Computed values

With r²SCAN, we obtain for a Ba8O24Ti7Zr(110) slab (space group I4mm, tetragonal) a specific surface energy of 1.35 J/m².